Computed values

According to DFT (r2SCAN), trigonal BaB2O3F2 [P31m] has a density of 4.67 g/cm³, an energy above competing phases of 16 meV/atom and a cohesive energy of 6.28 eV/atom.
At the DFT (r2SCAN) level, BaMg4P [Cmmm] shows a density of 2.84 g/cm³, an energy above competing phases of 89 meV/atom, a cohesive energy of 2.47 eV/atom and a states at Fermi level of 0.28 per eV per atom.
At the DFT (r2SCAN) level, Pt6Si [P4/mmm] shows a density of 18.45 g/cm³, a cohesive energy of 5.86 eV/atom and a states at Fermi level of 0.75 per eV per atom.
According to DFT (r2SCAN), cubic TlBi intermetallic [Fm-3m] has a density of 10.60 g/cm³, an energy above competing phases of 199 meV/atom, a cohesive energy of 2.01 eV/atom and a states at Fermi level of 0.66 per eV per atom.
According to r2SCAN+rVV10, tetragonal Ga2Te5 (digallium pentatelluride) [I4/m] has a density of 5.85 g/cm³, an energy above competing phases of -16 meV/atom and a cohesive energy of 2.92 eV/atom. In the lab, it shows a density of 5.85 g/cm³ (tetragonal).
According to DFT (r2SCAN), orthorhombic MgThO3 (magnesium thorium oxide) [Pnma] has a density of 8.22 g/cm³, an energy above competing phases of 127 meV/atom and a cohesive energy of 6.81 eV/atom.
According to DFT (r2SCAN), hexagonal CsMgCl3 [P63/mmc] has a density of 3.07 g/cm³, an energy above competing phases of -33 meV/atom and a cohesive energy of 3.52 eV/atom. When it is measured, the density is 3.07 g/cm³ (hexagonal, CsNiCl3 type, single crystal, directly measured density).
At the DFT (r2SCAN) level, rhombohedral Zn2ScSbO6 [R3] shows a density of 5.89 g/cm³, an energy above competing phases of 8 meV/atom and a cohesive energy of 4.84 eV/atom.
According to r2SCAN+rVV10, monoclinic rubidium tantalate has a density of 6.36 g/cm³, an energy above competing phases of 11 meV/atom and a cohesive energy of 6.43 eV/atom.
According to DFT (PBE), orthorhombic LaMn2B6 (lanthanum manganese boride) [Immm] has a density of 6.11 g/cm³, an energy above competing phases of 6 meV/atom, a cohesive energy of 6.03 eV/atom and a states at Fermi level of 0.47 per eV per atom.
According to DFT (r2SCAN), monoclinic MgTaNbO6 (magnesium tantalum niobium oxide) [P2_1/c] has a density of 6.41 g/cm³, an energy above competing phases of 0 meV/atom and a cohesive energy of 6.75 eV/atom.
At the DFT (r2SCAN) level, hexagonal Li2BeSi (lithium beryllium silicide) [P6_3/mmc] shows a density of 1.52 g/cm³, an energy above competing phases of -18 meV/atom, a cohesive energy of 3.13 eV/atom and a states at Fermi level of 0.09 per eV per atom.
At the r2SCAN+rVV10 level, tetragonal CsPdPSe4 [I4/mcm] shows a density of 3.96 g/cm³, an energy above competing phases of 39 meV/atom and a cohesive energy of 3.38 eV/atom.
At the DFT (r2SCAN) level, GaAlB [P-3m1] shows a density of 4.69 g/cm³, an energy above competing phases of 85 meV/atom, a cohesive energy of 4.15 eV/atom and a states at Fermi level of 0.22 per eV per atom.
According to DFT (r2SCAN), triclinic MgZnB2O5 [P-1] has a density of 3.70 g/cm³, an energy above competing phases of 23 meV/atom and a cohesive energy of 5.81 eV/atom.
According to DFT (r2SCAN), BiAsO4 [Pmn21] has a density of 6.60 g/cm³, an energy above competing phases of 37 meV/atom and a cohesive energy of 4.14 eV/atom. When BiAsO4 (monoclinic, P21/c) is measured, the density is 7.14 g/cm³ (298 K).
According to DFT (r2SCAN), alumotantite (aluminum tantalate) has a density of 7.52 g/cm³, an energy above competing phases of -27 meV/atom and a cohesive energy of 7.03 eV/atom. Measurements on it find a density of 7.47 g/cm³ (alumotantite).
According to DFT (r2SCAN), tetragonal CsCd2As2 (cesium cadmium arsenide) [I4/mmm] has a density of 5.67 g/cm³, an energy above competing phases of 71 meV/atom, a cohesive energy of 2.08 eV/atom and a states at Fermi level of 0.51 per eV per atom.
At the r2SCAN+rVV10 level, tetragonal Cs2ScBrF4 [P4/mmm] shows a density of 4.28 g/cm³ and a cohesive energy of 4.82 eV/atom.
At the DFT (r2SCAN) level, orthorhombic Rb3OCl [Cmcm] shows a density of 3.37 g/cm³, an energy above competing phases of 17 meV/atom and a cohesive energy of 2.80 eV/atom.
According to DFT (r2SCAN), tetragonal K2Li4Cu9Si5 (potassium lithium copper silicide) [P4/nmm] has a density of 4.09 g/cm³, an energy above competing phases of 49 meV/atom, a cohesive energy of 3.47 eV/atom and a states at Fermi level of 0.30 per eV per atom.
According to r2SCAN+rVV10, jacutingaite-type HgPd2Se3 has a density of 8.71 g/cm³, an energy above competing phases of -27 meV/atom, a cohesive energy of 3.33 eV/atom and a states at Fermi level of 0.14 per eV per atom.
According to DFT (r2SCAN), LiZn2 [Fd-3m] has a density of 4.97 g/cm³, an energy above competing phases of 16 meV/atom, a cohesive energy of 1.69 eV/atom and a states at Fermi level of 0.27 per eV per atom.
According to r2SCAN+rVV10, AlPS4 [P222] has a density of 2.04 g/cm³, an energy above competing phases of 23 meV/atom and a cohesive energy of 3.93 eV/atom.
According to DFT (r2SCAN), tetragonal Li2PdH4 (lithium palladium hydride) [P4_2/mnm] has a density of 3.14 g/cm³ and an energy above competing phases of 30 meV/atom.
At the DFT (r2SCAN) level, hexagonal Dy3WO6(BO3) [P6_3] shows a density of 8.33 g/cm³ and an energy above competing phases of 4 meV/atom.
At the DFT (PBEsol) level, monoclinic Ac2MgZrO6 (actinium magnesium zirconium oxide) [P2_1/c] shows a density of 8.14 g/cm³.
According to r2SCAN+rVV10, trigonal Mg2MnAs2 (magnesium manganese arsenide) [P-3m1] has a density of 4.10 g/cm³, an energy above competing phases of 100 meV/atom and a cohesive energy of 3.20 eV/atom.
According to r2SCAN+rVV10, tetragonal NaInSi2As4 [I-4] has a density of 4.23 g/cm³, an energy above competing phases of 97 meV/atom and a cohesive energy of 3.40 eV/atom.
According to r2SCAN+D3, monoclinic SbClF2 [P2_1/m] has a density of 4.01 g/cm³ and an energy above competing phases of 31 meV/atom.
According to DFT (PBEsol), tetragonal Li6Cu4P5 (lithium copper phosphide) [I-4] has a density of 3.56 g/cm³ and a states at Fermi level of 0.48 per eV per atom.
According to DFT (r2SCAN), monoclinic La10Dy2Al3Sn intermetallic [Pm] has a density of 6.51 g/cm³, an energy above competing phases of 23 meV/atom and a states at Fermi level of 1.01 per eV per atom.